Simulation summary

Q: What does r2SCAN+rVV10 give for rutile-type TiO2 with 2 Y and 1 Mo substituted on the Ti sublattice per 16-formula-unit cell (most stable configuration found, cell and ions fully relaxed, P1 symmetry, ideal rutile axes (a ≤ b)) (remark: this method missed its lab check; the rutile cell is partly reconstructed; the rutile cell can't hold a distortion that may lower it; the cell is polar, so this may be a frozen ferroelectric's response; undoped rutile TiO2 comes out much too soft)?
A: The soft-mode frequency along a is 51 cm-1, the soft-mode frequency along b is 51 cm-1, the soft-mode frequency along c is 51 cm-1, the soft-mode share of the ionic permittivity along a is 0.25, the soft-mode share of the ionic permittivity along b is 0.12 and the soft-mode share of the ionic permittivity along c is 0.20.

Task: estimate the GGA-PBEsol result for Ti/Rh(100) (single adatom) (remark: the same calculation in r2SCAN+rVV10 missed its lab check on metal adatoms).
Answer: adsorption energy from the free atom (negative if bound) -7.509 eV

Task: estimate the HISS result for an As vacancy near the interface of Al2O3 on In-terminated InAs(001) (5.1 Å into the InAs from interface 1, the upper cation-terminated (001) face of InAs against Al2O3, at a site bonded to 4 In) (remark: one site in one model; the defect moves or rebonds away from this site; the same calculation in HSE06 missed its lab check).
Answer: effective correlation energy U (charge -2) -0.22 eV

Task: estimate the r2SCAN+rVV10//rev-vdW-DF2 result for Ru(CH2CHCHCH2)(PhEt) adsorbed on Ru(0001) precovered with 3.8 NH per nm² (1.59 nm² cell, PhEt: ethylbenzene) (remark: the same calculation in rev-vdW-DF2 missed its lab check on clean surfaces; a bond is so stretched that an adsorbate may be little more than its pieces).
Answer: adsorption energy (negative if bound) -2.78 eV and change in adsorption energy from the clean surface (positive if weaker) 1.23 eV

Task: estimate the binary-encounter-Bethe (BEB) theory on G0W0 levels//ωB97X-D3(BJ) result for gaseous Si(iPr)3 (name: triisopropylsilicon) (remark: not checked against measurements).
Answer: total electron-impact ionization cross section at 8 eV 0.144 Å², total electron-impact ionization cross section at 10 eV 0.610 Å², total electron-impact ionization cross section at 12 eV 1.53 Å², total electron-impact ionization cross section at 15 eV 4.83 Å², total electron-impact ionization cross section at 20 eV 12.1 Å² and total electron-impact ionization cross section at 30 eV 22.4 Å²

Task: estimate the r2SCAN molecular dynamics result for the recoil ejection of F from the surface of initially bare cubic TaN(100), then modified (N replaced by 3 F: 2.6 per nm²) (PKA: outermost F with 1 F–Ta bond to the surface, direction: outward normal, cell: 0.77 nm², temperature: 0 K) (remark: not checked against measurements; r2SCAN probably overstates the slab's magnetism).
Answer: outward kinetic energy left to the F once it has escaped (estimated after a recoil of 8.939 eV) 2.68 eV

Q: What does ωB97M-V//r2SCAN+rVV10 give for the reaction Zr(CH3)4* → Zr vacancy + Zr(CH3)4(g) at a top Zr atom (originally bonded to 6 F; already out on the surface, 6.4 Å from its lattice site) on fluorinated (-111) facet of m-ZrO2 carrying 18.0 F per square nanometre (surface: rebuilt, cell area: 1.33 nm²) (remark: not checked against measurements; the surface has many rebuilt forms, and lower ones may exist; the surface is metastable, as it has a lower form)?
A: The desorption energy of the etch product is 1.70 eV.

Q: What does r2SCAN+rVV10 give for Mg-doped layered hexagonal ZnS (50% of cation sites, layers held flat) (relaxed lattice parameters and positions (zero stress), one Zn24Mg24S48 SQS, no configurational averaging)?
A: The effective coordination number of Zn is 3.8, the mean bond length of Zn is 2.361 Å, the effective coordination number of Mg is 4.6, the mean bond length of Mg is 2.499 Å, the effective coordination number of S is 4.1 and the mean bond length of S is 2.429 Å.

Q: What does r2SCAN+rVV10 on rev-vdW-DF2 geometries give for an ordered monolayer of the alkyne C10H18 (R-C≡CH → RCC* + ½ H2, R = octyl) on bare Ag(111) (5.56 molecules per nm², 2 per cell) (remark: this kind of calculation missed its lab check; such changes were mostly too negative)?
A: The change in work function on coating is -1.76 eV.

Q: What does RPBE at r2SCAN's lattice give for a pair made of an oxygen interstitial defect and a phosphorus-for-silicon substitution (O_i–P_Si) in β-silicon nitride (charge 0, Cs symmetry, local vibrational mode: the 2nd highest of 3, mostly of atoms other than the defect's P and O, in a phonon gap) (remark: its lab check passed, but had no case like this)?
A: The harmonic wavenumber is 828 cm-1.

Task: estimate the ωB97M-V/SMD//B3LYP-D4 result for aqueous GeH2-Ge on an edge of a ten-atom cage cut from germanium and capped with H, as on a (100) face (unreacted, with the bond to be attacked shown as a dash).
Answer: Ge-Ge Wiberg bond order (bond to the leaving group) 0.98, intrinsic atomic orbital charge on the central Ge 0.17 e, intrinsic atomic orbital charge on the leaving Ge 0.04 e, HOMO energy -8.899 eV and LUMO energy (may be a diffuse state) 0.932 eV

Q: What does PW6B95-D3(BJ)//ωB97X-D3(BJ) give for the vapor-phase ligand metathesis of SiH3N(CH3)2 with TiCl4 giving SiH2ClN(CH3)2 and TiHCl3 (remark: not checked against measurements)?
A: The reaction enthalpy at 298 K is 59.9 kJ/mol.

Task: estimate the r²SCAN result for Pb-doped 4H-SiC (P6₃mc, 1.56% of C sites substituted, 7.6×10²⁰ cm⁻³) (neutral impurity under periodic boundary conditions, hexagonal-layer site surrounded by 4 Si, site-symmetry group 3m, cell held at the undoped r2SCAN lattice, without spin-orbit coupling) (remark: not checked against measurements; another form is close in energy, and other methods may prefer it).
Answer: calculated mean energy of the Pb p level in the gap (above the valence band edge) 0.94 eV, calculated bottom of the Pb p level in the gap (above the valence band edge) 0.73 eV, calculated top of the Pb p level in the gap (above the valence band edge) 1.26 eV, filling of the Pb p level in the gap 100 % and share on Pb of the Pb p level in the gap 31 %

Q: What does HSE06 give for a V_O–2H complex near the SiO2/4H-SiC(11-20) interface (a-SiO2 side of interface 1, d = 0.6 Å) (remark: one site in one model; the passivant doesn't stay bonded at the defect; involves a charge that breaks a bond of the interface's own; not checked against measurements)?
A: The binding energy (positive if bound) relative to 2 separate atoms of interstitial H 2.1 Å into the amorphous SiO2 (Fermi level at mid-gap of 4H-SiC) is 1.30 eV and the binding energy (positive if bound) relative to 2 separate atoms of interstitial H 2.1 Å into the amorphous SiO2 (Fermi level at the CBM of 4H-SiC) is -0.95 eV.

Q: What does r2SCAN+rVV10 give for the reaction Si-CH3 + CH3OH → Si-OCH3 + CH4 of one molecule with one Si-CH3 bond in methyl-terminated OSG (SiCOH) with Me/Si = 1.0 (Si22C22O33H66 cell) (reactant complex at a single typical site: bond length 1.84 Å, Si under attack with 3 O and 1 C neighbors, departing C with 3 H and 1 Si neighbors at 110°, 111° and 112° to the bond) (remark: the glass is a bond-switching model)?
A: The Bader charge of the attacked Si is 3.15 e, the Bader charge of the leaving C is -0.80 e, the Bader charge of the molecule's O is -1.20 e and the Bader charge of the transferred H is 0.63 e.

Task: estimate the HSE06 (relaxed in HSE06) result for interstitial H in amorphous Ga-Sn-Zn oxide (Ga:Sn:Zn = 1:2:4) (mean over sites) (remark: a learned potential made the glass; not checked against measurements; a larger cell would probably lower r2SCAN's barrier at some sites).
Answer: lowest single-hop barrier (charge -1, from H on metal to a hydroxyl) 0.90 eV

Q: What does HISS give for Ga vacancy near the interface of coherently strained Al0.25Ga0.75N on GaN(0001) (1.0 Å inside GaN from its Ga-polar (0001) interface with Al0.25Ga0.75N (interface 1), bonded to 4 N) (remark: one site in one model; the defect moves or rebonds away from this site; the same calculation in HSE06 missed its lab check)?
A: The transition level above valence band of GaN (+3/0) is 1.00 eV.

Q: What does r²SCAN give for a titanium-for-hafnium substitution (Ti_Hf) in zircon-type hafnium silicate (total spin moment of 1 μB in the -1 charge state and 2 μB in the -2 charge state) (remark: this method missed its lab check)?
A: The transition level above valence band (-1/-2) is 5.58 eV and the transition level below conduction band (-1/-2) is 0.41 eV.

Q: What does DD-PBE0 on HSE06 geometries give for a palladium-for-zinc substitution (Pd_Zn) in zinc oxide (charge -1, spin 1/2, about Cs symmetry, nucleus: O with 3 Zn at 1.90 to 1.95 Å and 1 Pd at 2.11 Å, 2.11 Å from the atom with the most spin, mean of 2 alike)?
A: The isotropic ¹⁷O hyperfine coupling a is -8.96 MHz, the axial ¹⁷O hyperfine coupling b (A∥ = a + 2b) is -9.30 MHz, the quadrupole coupling eQVzz/h of ¹⁷O is 1.19 MHz and the net spin on the atom (in its Voronoi cell) is 0.049 electrons.

Q: What does RPBE//rev-vdW-DF2 give for dissociation of adsorbed MoOBr3 into MoBr3* and O* on Si-terminated Mo5Si3(110) (remark: this method puts whole depositions too far uphill)?
A: The reaction energy (each species adsorbed separately) is -1.19 eV.

Q: What does HSE06 on r2SCAN geometries give for an O atom (bonded to 2 Ga and 2 Zn; to 1 In, 2 Ga and 1 Zn without the defect; 2.90 Å from the defect) at interstitial H (charge -1; as a hydroxyl; nearest metals Ga at 2.3 Å, Zn at 2.5 Å, Zn at 3.0 Å, In at 3.2 Å and Zn at 3.4 Å) in amorphous In-Ga-Zn oxide (In:Ga:Zn = 1:3:2) (remark: such values missed their lab check; a learned potential made the glass; metals trap two of the electrons, and in HSE06 such forms are almost never as stable as charge +1)?
A: The quadrupole coupling C_Q of ¹⁷O is -3.42 MHz.

Task: estimate the r2SCAN+rVV10 result for the band of the Si-H stretch of SiH bonded to three Si (3 modes per cell) at the reacting site after the step Si-H* + Hf(OMe)4 → Si-Hf(OMe)3* + MeOH on (2×1)-reconstructed Si(100) surface with each dimer atom capped by a single H (slab model with a cell area of 1.2 nm²) (remark: the product may have lower forms).
Answer: mean length of the stretching bonds 1.497 Å and Cartesian force constant between the bond's two atoms (along the bond) 15.6 eV/Å²

Q: What does r2SCAN on r2SCAN+rVV10 geometries give for a surface Si atom (bonded to Si and 4 Ti, and to Zr of the adsorbate; 0.3 Å below the adsorbate-free surface's top heavy atom) beside intact adsorbed Zr(NMe2)4 on TiSi2(001) (Strukturbericht C54, clean surface) (coverage 0.64 × 10¹⁴ cm⁻²) (remark: the thin slab distorts; the surface is metastable, as it has a lower form; a bond of the surface opens)?
A: The Bader charge of Si (ground state) is -0.94 e and the Bader charge of Si (with the core hole, counting its charge) is -1.43 e.

Task: estimate the r2SCAN ΔSCF on r2SCAN+rVV10 geometries result for a C atom (in C2H2; bonded to H and C, and to Si of the surface) of reacted C2H2 (turned into C3H5 (with CH3 from the slab, on Si)) on α-cristobalite SiO2(101) with OSiMe3 and OH coverages of 2.4 and 2.4 nm⁻² (coverage 0.61 × 10¹⁴ cm⁻²) (remark: its lab check passed, but had no case like this; one of several forms of this termination; other products may be lower).
Answer: core-level C 1s binding energy (from the vacuum level of the adsorbate-free surface, calibrated to one measured line) 288.36 eV

Task: estimate the harmonic transition-state theory on RPBE//rev-vdW-DF2 result for the reaction SiH4* → SiH3* + H* on Si-terminated MnP-type RhSi(011) (axes b < a < c) precovered with 4.4 PF3 per nm² (periodic surface cell of 1.58 square nanometres) (remark: an adsorbed state may be short-lived; it may split as it lands; no saddle was found on the path; the reactant is unbound in this method, so this means little).
Answer: log10 of the forward rate constant in s⁻¹ (200 °C) 5.9, log10 of the forward rate constant in s⁻¹ (300 °C) 6.9 and log10 of the forward rate constant in s⁻¹ (400 °C) 7.7

Q: What does RPBE//r2SCAN+rVV10 give for the etch step SF6(g) → 2 F (each on 2 Ni) + SF4 (on 2 Ni), where the SF4 is held only through its F, with no bond from its S to the surface (SF6 breaking its S-F bond) on bare Ni(100) (0.96 nm² cell) (remark: not checked against measurements)?
A: The activation barrier (from the adsorbed state) is 0.43 eV, the transition-state energy (relative to the separated reactants) is 0.61 eV, the reverse barrier is 2.30 eV and the overall barrier (largest rise from any state to a later one) is 0.61 eV.

Q: What does one-shot HSE06 on r2SCAN+rVV10 orbitals and geometries give for a free-standing ZrO2 slab (parent phase: polar orthorhombic Pca21, orientation: (100), cation layers: 6) (polar axis c, 1×2 cell, bare, doped with 1 Y for Zr and 1 interstitial H per 51 Å² cell, dopants in the middle layers) (remark: not checked against measurements; the doped film is only metastable; the k-mesh can miss a band edge)?
A: The ionisation energy (face with the higher vacuum level) is 8.35 eV, the ionisation energy (face with the lower vacuum level) is 7.99 eV, the electron affinity (face with the higher vacuum level) is 3.47 eV, the electron affinity (face with the lower vacuum level) is 3.11 eV and the calculated band gap (counting any surface states) is 4.88 eV.

Q: What does DD-PBE0 give for O-site Cl in amorphous In-Zn mixed oxide ([In]:[Zn] = 2:1) (replacing O at a site with unrelaxed neighbours Zn at 1.87 Å, In at 2.04 Å, Zn at 2.05 Å) (remark: a learned potential made the glass; not checked against measurements; one site in one model; includes a lasting rearrangement of the glass)?
A: The reaction energy of filling the O vacancy (negative if favourable) (from ½Cl2, charge 0 when empty and +1 when filled, Fermi level at the conduction band minimum) is -2.13 eV and the reaction energy of filling the O vacancy (negative if favourable) (from ½Cl2, charge +2 when empty and +1 when filled, Fermi level at the conduction band minimum) is -3.57 eV.

Q: What does r²SCAN give for an N vacancy with added 2 H near the interface of Si3N4 on Si(001) (3.7 Å into the amorphous Si3N4 from interface 1) (remark: one site in one model; the passivant doesn't stay bonded at the defect; not checked against measurements)?
A: The passivation reaction energy (negative if exothermic) exchanging atoms with H2 molecules (Fermi level at mid-gap of Si) is -0.49 eV.

Q: What does r2SCAN with semicore states give for an In atom (bonded to 5 O at 2.09 to 2.28 Å) in amorphous In-Zn oxide (In:Zn = 5:1) (defect-free, quenched sample 3) (remark: such values missed their lab check, which had only other elements; a learned potential made the glass)?
A: The quadrupole coupling C_Q of ¹¹⁵In is 357 MHz.

Q: What does rev-vdW-DF2 give for the reaction Al(N(CH3)2)3* → Al(N(CH3)2)2* + N(CH3)2* on Al/Ni-terminated NiAl(110) precovered with 3.0 (EtCp) per nm² (periodic surface cell of 1.64 square nanometres) (remark: this method missed its lab check on clean surfaces' barriers; the layer rearranges into a higher form than its reference, and a lower one may exist)?
A: The energy of the transition state relative to the gas-phase reactant is 1.20 eV.

Q: What does PBE0-D3(BJ) on r2SCAN+rVV10 geometries give for the reaction S-S + H2O → S-OH + H-S of one molecule with one S-S bond in amorphous GeS2 (at one 2.06 Å bond picked for a low transition state, with the attacked S bonded to 1 S and 1 Ge, and the leaving S to 1 S and 1 Ge at an angle of 106° to the bond) (remark: not checked against measurements; a learned potential made the glass)?
A: The energy of the molecule beside the bond before it reacts (relative to the free gas and the empty glass) is -0.28 eV.